Simulation summary

r2SCAN ΔSCF on r2SCAN+rVV10 geometries predicts that a Si atom (in a molecule with no bond to the surface; bonded to 3 H and N) of intact adsorbed SiH3(NEt2) on SiO2(101) (α-cristobalite, single SiOH: 4.9 nm⁻²) (coverage 0.61 per nm²) (remark: not checked against measurements) has a core-level Si 2p3/2 binding-energy shift (relative to Si bonded to 3 H and N in gaseous SiH3(NEt2)) of 0.28 eV, an initial-state part of the Si 2p3/2 shift (relative to Si bonded to 3 H and N in gaseous SiH3(NEt2)) of 0.90 eV and a final-state (screening) part of the Si 2p3/2 shift (relative to Si bonded to 3 H and N in gaseous SiH3(NEt2)) of -0.62 eV.